DFT results

Formula, Case, Method, Remark, O-H stretching vibration wavenumber without anharmonic correction [cm-1], Interatomic distance of the O–H bond [angstrom], net charge on H by Bader partitioning [e]
H_i in a-In-Sc-O (In:Sc = 5:1), "charge state -1, H forms a hydroxyl on an O with two In neighbours (2.16, 2.28 Å) and one Sc (2.33 Å), nearest other O 2.02 Å from H", r2SCAN meta-GGA, a learned potential made the glass; this method's wavenumbers just missed their lab check, 3366, 0.986, 0.60
H_i in a-In-Ge-O (In:Ge = 5:1), "q = +1, O–H group with O–In = 2.19, 2.20, 2.50 Å and H···O = 2.04 Å to the next O", r2SCAN meta-GGA, a learned potential made the glass; this method's wavenumbers just missed their lab check, 3544, 0.975, 0.60
H_i in a-In-Ti-O (In:Ti = 5:1), "q = +1, O–H group with O–In = 2.16, 2.31, 2.60 Å and H···O = 2.03 Å to the next O", r2SCAN meta-GGA, a learned potential made the glass; this method's wavenumbers just missed their lab check, 3447, 0.981, 0.59
interstitial H in amorphous In-Ga-Zn oxide (In:Ga:Zn = 2:1:2), "charge +1, as a hydroxyl whose O is bonded to In at 2.10 Å, In at 2.20 Å, with the next O 1.64 Å from H", r2SCAN meta-GGA, a learned potential made the glass; this method's wavenumbers just missed their lab check, 2863, 1.008, 0.63
H interstitial in 3:1:2 (In:Hf:Zn) amorphous In-Hf-Zn oxide, "charge +1, H bonded to an O whose In neighbours lie at 2.18 and 2.21 Å, next O at 1.79 Å from the H", r2SCAN meta-GGA, a learned potential made the glass; this method's wavenumbers just missed their lab check, 3419, 0.980, 0.58
H_i in a-In-La-O (In:La = 5:1), "charge -1, as a hydroxyl whose O is bonded to In at 2.19 Å, In at 2.34 Å, In at 2.53 Å, La at 3.04 Å, with the next O 1.87 Å from H", r2SCAN meta-GGA, a learned potential made the glass; this method's wavenumbers just missed their lab check, 3465, 0.977, 0.57
H interstitial in 4:1:1 (In:Sn:Zn) amorphous In-Sn-Zn oxide, "q = +1, O–H group with O–In = 2.16, 2.29, 2.38 Å and H···O = 1.78 Å to the next O", r2SCAN meta-GGA, a learned potential made the glass; this method's wavenumbers just missed their lab check, 3132, 0.995, 0.62
H interstitial in 1:1:1 (In:Sn:Zn) amorphous In-Sn-Zn oxide, "-1 charge state, Sn–OH–In hydroxyl, d(Sn–O) = 2.12 Å, d(In–O) = 2.14 Å, d(H···O) = 1.82 Å to the next O", r2SCAN meta-GGA, a learned potential made the glass; this method's wavenumbers just missed their lab check, 3383, 0.981, 0.63
H_i in a-Sn-Zn-O (Sn:Zn = 1:1), "charge state +1, H forms a hydroxyl on an O with two Zn neighbours (1.99, 2.07 Å) and one Sn (2.24 Å), nearest other O 2.31 Å from H", r2SCAN meta-GGA, a learned potential made the glass; this method's wavenumbers just missed their lab check, 3613, 0.974, 0.61
H_i in a-In-Sn-O (In:Sn = 1:1), "+1 charge, hydroxyl H on an O linked to Sn at 2.21 Å and In at 2.28, 2.29 Å, next O at 1.83 Å from H", r2SCAN meta-GGA, a learned potential made the glass; this method's wavenumbers just missed their lab check, 3280, 0.988, 0.61